AlNi₈Y₃ (space group R3m, #160) by r2SCAN meta-GGA -> absorption of a small sphere in water (400 to 700 nm) 16 μm²/μm³, absorption of a small sphere in water (700 to 1350 nm) 4.5 μm²/μm³
La2MgRh4Ga3 (space group P-4m2) by r2SCAN meta-GGA (remark: metallic, and in good metals electrons carry most of the heat) -> bulk over shear modulus 4.07, longitudinal sound speed 4.36 km/s, transverse sound speed 1.88 km/s, mean sound speed 2.12 km/s, Debye temperature 236 K, minimum lattice thermal conductivity 0.63 W/(m K)
Al₃Au₂Hf₃Pd (space group P6̄2m, #189) by r2SCAN meta-GGA -> formation energy -0.72 eV per atom
Ge₄Ir₂Y₃ (space group C2/m, #12) by r2SCAN meta-GGA -> nearest neighbours (Ir–Ge) 2.44 Å, nearest neighbours (Y–Ge) 2.91 Å
KAu2AsS4 (space group I222) by r2SCAN+rVV10 shifted to the HSE06 gap -> refractive index at 589 nm (along a) 2.84, refractive index at 589 nm (along b) 2.80, refractive index at 589 nm (along c) 2.59
Ag₅Br₁₂Mn (space group C2/m, #12) by r2SCAN+rVV10 -> site moments (Mn) 3.88 μB
GdO₂ (space group C2/m, #12) by r2SCAN meta-GGA -> elastic constant (C44) 71.0 GPa, elastic constant (C55) 83.3 GPa, elastic constant (C66) 74.4 GPa, elastic constant (C15) -29.5 GPa, elastic constant (C25) 14.5 GPa, elastic constant (C35) 19.8 GPa
GaO₃Sc (space group Pnma, #62) by HSE06 hybrid DFT -> theoretical band gap 6.22 eV
CaGeMg₃N₄ (space group I4₁/a, #88) by r2SCAN meta-GGA -> elastic constant (C16) -3.6 GPa
Al₂As₂Ga₂O₉ (space group Pbam, #55) by r2SCAN meta-GGA -> electrons per atom (filled shells, As 4s) 1.4, band centre from the valence band top (filled shells, As 4s) -6.93 eV, electrons per atom (filled shells, As 4p) 1.7, band centre from the valence band top (filled shells, As 4p) -3.83 eV, electrons per atom (filled shells, O 2p) 5.0, band centre from the valence band top (filled shells, O 2p) -3.14 eV
Sc5Te4 (space group I4/m) by HSE06 hybrid DFT -> sizes of the largest moments within atomic spheres (Sc) 0.68 μB
Fr2LiCr3F12 (space group R-3m) by r2SCAN+U -> mean electron effective mass 3.80 electron masses
Al₉LaSr₂ (space group R3̄m, #166) by r2SCAN meta-GGA -> mean Bader basin volume (Sr) 19.3 Å³, mean Bader basin volume (La) 24.3 Å³, mean Bader basin volume (Al) 21.8 Å³
AgGaSn (space group Cm) by r2SCAN meta-GGA -> elastic constant (C11) 94.8 GPa, elastic constant (C12) 62.9 GPa, elastic constant (C13) 49.7 GPa, elastic constant (C22) 77.3 GPa, elastic constant (C23) 53.6 GPa, elastic constant (C33) 111 GPa
RbLiTiCl6 (space group P312) by r2SCAN+rVV10 -> field gradient's asymmetry (Ti) 0.00, quadrupole coupling size (Ti) 1.47 MHz, highest NQR line (Ti) 0.314 MHz, field gradient Vzz (Cl) 8.61 ×10²¹ V/m², field gradient's asymmetry (Cl) 0.06, quadrupole coupling size (Cl) 17.0 MHz
H₈IrLi₂Pr (space group P3̄m1, #164) by HSE06 hybrid DFT (remark: 4f levels left out) -> theoretical least direct gap 2.91 eV, theoretical band gap with spin-orbit coupling 2.58 eV, theoretical least direct gap with spin-orbit coupling 2.81 eV
NiPd₉Zn₂ (space group P4/mmm, #123) by r2SCAN meta-GGA -> field gradient Vzz (Ni) 6.65 ×10²¹ V/m², field gradient's asymmetry (Ni) 0.00, quadrupole coupling size (Ni) 26.0 MHz, highest NQR line (Ni) 13.0 MHz, field gradient Vzz (Zn) -0.03 ×10²¹ V/m²
Fe₂PdPt₉ (space group P4/mmm, #123) by r2SCAN meta-GGA -> site moments (Fe) 3.54 μB, site moments (Pd) 0.09 μB
Ba13Sn8Si6As22 (space group I-42m) by r2SCAN+rVV10 -> distance to the next valence band 0.00 eV
Na₆NpO₆ (space group R3̄, #148) by r2SCAN+U -> energy above hull 0.0 meV/atom, density 4.34 g/cm³
Li4P2O7 (space group P21/c) by r2SCAN meta-GGA -> mean Bader charge (Li) 0.90 e, mean Bader charge (P) 3.87 e, mean Bader charge (O) -1.62 e
C12H12CdI2N6 (space group P-1) by r2SCAN+rVV10 -> mean Bader basin volume (Cd) 17.4 Å³, mean Bader basin volume (C) 9.5 Å³, mean Bader basin volume (N) 14.9 Å³, mean Bader basin volume (H) 6.3 Å³, mean Bader basin volume (I) 47.2 Å³
C₁₅H₁₅BrN₂O₃ (space group P1̄, #2) by r2SCAN+rVV10 shifted to the HSE06 gap -> onset of direct absorption at 1 per μm 3.99 eV, theoretical onset above band gap 0.08 eV, onset of direct absorption at 10 per μm 4.09 eV, direct absorption at 589 nm 0.00 per μm, efficiency of an ideal solar cell 0.5 μm thick by direct absorption 0.0 %
Ti3Au2Al3 (space group Pmmm) by r2SCAN meta-GGA -> states at Fermi level with spin-orbit coupling 0.39 per eV per atom